First-principles data

interstitial hydrogen near the interface between amorphous Al2O3 and the underlying amorphous InGaZnO4, 4.7 Å into the amorphous InGaZnO4 from interface 1, bonded to 1 O at charge +1, bonded to 1 In + 1 Zn at charge -1 | hybrid DFT (HSE06) (remark: one site in one model; one charge is only metastable; the glass itself may hold the carrier; includes a wider rearrangement of the stack; not converged with the cell's size; its depth differs with its charge; this method missed its lab check) | E(+1/-1) − EV, with EV of amorphous InGaZnO4 3.48 eV | trap level (+1/-1) below EC of a-InGaZnO4 -0.86 eV | E(+1/-1) − EV, with EV of amorphous Al2O3 3.05 eV | trap level (+1/-1) below EC of a-Al2O3 2.39 eV
model 2 of an O vacancy with added 2 H near the a-SiO2/a-InGaZnO4 interface, 1.2 Å into the amorphous InGaZnO4 from interface 1 | hybrid DFT (HSE06) (remark: one site in one model; one charge is only metastable; the glass itself may hold the carrier; the passivant doesn't stay bonded at the defect; the defect moves or rebonds away from this site; includes a wider rearrangement of the stack; an unsure charge correction; this method missed its lab check) | E(+4/+2) − EV, with EV of amorphous InGaZnO4 3.20 eV